crystal  system  theory  remark  energy of the defect at the boundary minus that of the same defect in bulk MoSi₂ [eV]
diffusion of the pair of substitutional Mg and a vacancy on Si sites along the (112)[1-10] symmetric tilt grain boundary in C11b MoSi2  -  PBEsol  not checked against measurements  -2.44
diffusion of the Mo vacancy along the coincidence interface of tetragonal MoSi2(110) with Ti-terminated TiN(111)  matched at 4:9 surface cells, rotated by 0.1°, TiN strained by 0.9% and 0.6%  RPBE  the same calculation in r2SCAN missed its lab check; an idealized interface  -1.77